MgLaPt in P4/nmm, #129, point defect Ag_Mg, 1/8 substitution; DFT (r2SCAN); density of states within about 0.4 eV of the Fermi level 0.601 states/eV per atom
Ir3Co5 in I-4m2, #119; SOGGA; density of states within about 0.4 eV of the Fermi level 1.477 states/eV per atom; spin polarisation near the Fermi level -18.97 %; largest spin moment on one atom 1.616 μB